DFT results

Within r²SCAN, an O atom (neighbours Ga at 1.86 Å (which has 4 O), Ga at 1.88 Å (3 O), Ga at 1.95 Å (5 O); 2.89 Å from the defect) at an O vacancy holding one H (charge 0; as H on metal; the missing O was bonded to 3 Ga; nearest metals Ga at 1.7 Å, Ga at 2.5 Å, Ga at 2.7 Å, Ga at 3.2 Å and Ga at 3.7 Å) in Ga$_{2}$O$_{3}$ with an amorphous structure (remark: a learned potential made the glass; this form is never the stable one in HSE06) is found to have a net s spin on the atom (in its PAW sphere) of 0.009 electrons and a net p spin on the atom (in its PAW sphere) of 0.047 electrons.
Within RPBE on rescaled r2SCAN geometries, a free-standing wire, 0.45 nm across and running along [100], of tetragonal Ta$_{2}$Si (ditantalum silicide) (I4/mcm) (periodic Ta$_{4}$Si$_{2}$ cell of 6 atoms, current parallel to the wire, at 300 K) (remark: not checked against measurements) is found to have a ballistic conductance (Fermi level shifted by -0.2 eV) of 2.00 G₀, a ballistic conductance (Fermi level shifted by -0.1 eV) of 2.02 G₀, a ballistic conductance (Fermi level shifted by +0.1 eV) of 2.11 G₀ and a ballistic conductance (Fermi level shifted by +0.2 eV) of 3.34 G₀.
The band of the bend of OH bonded to two Al and Zn (the 3rd highest in wavenumber of 3 such; 2 modes per cell) at the reacting site after the step O-SiMe3* + ZnEt2 → O-ZnEt* + SiMe3Et (earlier: SiMe3(NMe2) binds at O-H and loses NMe2 as HNMe2) on hydroxylated α-Al$_{2}$O$_{3}$(0001) with a bridging OH density of 15.3 nm⁻² (1.4 nm² supercell) was studied in r2SCAN+rVV10 (remark: such values missed their lab check in r2SCAN+rVV10; the product may have lower forms), where its harmonic wavenumber (intensity-weighted mean) equals 882 cm-1 and its harmonic wavenumber with D in place of H equals 690 cm-1.
Within rev-vdW-DF2, the reaction cod* → cyclo[CCH2CH2CHCHCH2CH2CH]* + H* on Rh(100) (cod: 1,5-cyclooctadiene) (remark: not checked against measurements) is found to have a reaction energy (each species adsorbed separately) of -0.37 eV.